First-principles data

| Compound | Symmetry | System | Functional | Remark | Result |
|---|---|---|---|---|---|
| V3Mn2Co | P4/mmm | - | PBEsol+SOC | - | density of states within about 0.4 eV of the Fermi energy 0.829 states/eV per atom; largest local magnetic moment (spin contribution) 1.069 μ_B; maximum absolute m_orb over all atomic sites 0.037 μ_B |
| RuTiCN | P-3m1, #164 | - | r²SCAN-L | - | formation energy per atom -0.3 eV/atom |
| MgBiS2I | C2/m | - | DFT (PBEsol) | - | bulk modulus 43 GPa |
| Li3YSc2S3Te3 | P31m | -1.6% biaxial strain in the (10-10) plane | DFT (PBEsol) | without LO-TO splitting | highest Γ-point phonon frequency 414 1/cm |
| B2 RuTi | Pm-3m, #221 | under uniaxial strain of -4.5% in the [111] direction, other dimensions fixed | DFT (PBEsol) | without LO-TO splitting | highest Γ-point phonon frequency 275 1/cm |
| InHgPTe | R3m, #160 | (10-10)-plane biaxial strain: +3% | HSE12s | - | elastic strain energy 16.00 meV per atom; average of the two in-plane principal stresses (tension taken as positive) 2.793 GPa |
| Li3ErBi2 | P-3m1 | - | PBEsol+SOC | - | net magnetic moment μ 0.4 Bohr magnetons per atom |
| Na3K2H5 | C2/m, #12 | - | HSE06 hybrid DFT | - | average volume per atom 17 Å³/atom |
| CuAlSnSe4 | I-4 | +1% biaxial strain in the (001) plane | r2SCAN meta-GGA | without LO-TO splitting | highest Γ-point phonon frequency 343 1/cm |
| Mg3PtAl3Ge2 | P-62m | - | r²SCAN+rVV10 | - | formation energy per atom -0.5 eV/atom |
| HfVGe2 | Imm2 | - | r2SCAN meta-GGA | - | D_calc 8.742 g cm⁻³; average nearest-neighbour interatomic distance 2.581 Å; length of lattice vector a 3.106 Å; cell length b 3.651 Å; cell length c 12.55 Å; V-site bond length averaged over the 6 nearest neighbours 2.548 Å |
| K3CsCl4 | Cmmm, #65 | (010)-plane biaxial strain: +4.5% | HSE06+BSE | - | E_B of the lowest-lying direct exciton 1.205 eV; E_X (lowest bright state) 4.758 eV; n at 589 nm including e–h interaction 1.679 |
| Sr4BaTe5 | C2/m, #12 | - | AM05 | doubtful: it includes the strain energy of another functional's geometry | formation energy per atom -1.7 eV/atom |
| WMgSe4 | P2/c, #13 | - | PET-OMAD-S (machine-learned potential) | - | average volume per atom 23 Å³/atom |
| Ti8NbVCo2 | I4/mmm | +1% biaxial strain in the (001) plane | HSEsol+SOC | - | density of states within about 0.4 eV of the Fermi energy 1.123 states/eV per atom |
| Ba2Rh2Si3Ge3 | C2 | -2.25% uniaxial strain along [001], other dimensions held | r2SCAN meta-GGA | - | lowest optical phonon frequency at Γ (imaginary shown as negative) 81.03 1/cm |
| CdNi6Ti | P4/mmm, #123 | - | PET-OMat-S (machine-learned potential) | - | formation energy per atom -0.2 eV/atom |
| Hf2Y | R-3m, #166 | - | DFT (PBEsol) | - | in-plane ρλ product 10.89 10⁻¹⁶ Ω m²; ρλ along the c-axis 14.51 10⁻¹⁶ Ω m²; VRH Poisson's ratio 0.284; polycrystalline P-wave velocity 3.539 km s⁻¹; transverse elastic wave velocity in the polycrystal 1.945 km s⁻¹; elastic-constant Debye temperature T_D 223.3 K |
| InGa3As2Sb2 | Pmm2, #25 | - | PET-OMAD-S (machine-learned potential) | - | bulk modulus 53 GPa |
| Al2AsSb | P3m1, #156 | (0001)-plane biaxial strain: -1% | r2SCAN meta-GGA | - | length of lattice vector a 4.138 Å; cell length c 6.932 Å; D_calc 4.049 g cm⁻³; average nearest-neighbour interatomic distance 2.512 Å; shortest center-to-vertex distance in the Al coordination polyhedron 2.470 Å; maximum distance from Al to its first-shell neighbors 2.670 Å |
| ZnPdBaAs2 | I-4m2, #119 | - | rSCAN | - | average volume per atom 22 Å³/atom |
| magnesium orthosilicate | Cmc21, #36 | 10 GPa | r2SCAN meta-GGA | - | maximum distance from Si to its first-shell neighbors 1.850 Å; volumetric change -4.580 % |
| Sn2Ag | I4/mcm, #140 | - | HSE06 hybrid DFT | doubtful: it includes the strain energy of another functional's geometry | formation energy per atom 0.1 eV/atom |
| I8Br3Cl | P1, #1 | - | PET-OMat-S+D3(BJ) (machine-learned potential) | - | G_Hill 3.94 GPa; aggregate Young's modulus Y (VRH) 10.37 GPa; largest normal-mode wavenumber at the simulation cell's Brillouin-zone center 215.6 1/cm; mixing energy relative to I2Br and I2Cl in the C2 structure 0.558 meV per atom; VRH Poisson's ratio 0.316 |